DFT results

| crystal | functional | result |
|---|---|---|
| Si migration along the O-Si⁴⁺-O path at the Si(110)/SiO$_2$ interface (model B, around site 9, Si-O-Si angles 130° and 122°) | PET-MAD (a learned potential) | form. energy w.r.t. the atom in c-Si 3.74 eV; reaction energy of the hop -1.29 eV |
| P migrating along O-Si⁴⁺-O in a-SiO$_2$ (model D, around site 128, Si-O-Si angles 150° and 133°) | HSE06 (CP2K, on a learned potential's structure) | form. energy w.r.t. the atom in c-Si 5.95 eV; migration energy 0.785 eV |
| H jump along the O-Si⁴⁺-O unit at site 30, with Si-O-Si bond angles of 153° and 157°, in model B of the SiO$_2$/Si(001) interface | hybrid DFT (HSE06) | form. energy w.r.t. the atom in c-Si 0.428 eV; reaction energy of the hop -0.0143 eV; migration energy 1.20 eV |
| As hopping along O-Si⁴⁺-S(for O) at a Si(110)/SiO2 interface, model E (around 25: Si-O-Si 157° and 138°) at -5.0% strain | r2SCAN (VASP, relaxed, arrangements: 3, spin orbit: False) | form. energy w.r.t. the atom in c-Si 3.11 eV; reaction energy of the hop -0.642 eV |
| Si migration along the O–Hf–O path (Hf substituting for Si⁴⁺) at the Si(001)/SiO$_2$ interface under +0.7% strain (model A, around site 19, Si–O–Si angles of 144° and 155°) | PET-MAD (a learned potential) | form. energy w.r.t. the atom in c-Si 3.24 eV; migration energy 1.29 eV |
| rubidium hopping along O-Si⁴⁺-O at the -2.4%-strained Si(111)/SiO$_2$ interface (model A, around site 5, Si-O-Si bond angles of 124° and 117°) | PET-MAD (a learned potential) | form. energy w.r.t. the atom in c-Si -4.68 eV; reaction energy of the hop -1.78 eV |
| Na migration along O–Si⁴⁺–O at the Si(001)/SiO$_2$ interface (model A, site 5, Si–O–Si angles 131° and 146°) | PET-MAD (a learned potential) | form. energy w.r.t. the atom in c-Si -2.94 eV; migration energy 1.67 eV |
| elementary boron diffusion step along Ge–O–C at the interface of SiO$_2$ with Si(001) (model B, strained by -1.2%, substitutional germanium at Si²⁺ and carbon at Si³⁺, crossing bridge 19 with a Si–O–Si bond angle of 148 degrees) | HSE06 (VASP, on relaxed structures, arrangements: 3) | form. energy w.r.t. the atom in c-Si 2.16 eV; reaction energy of the hop -1.09 eV |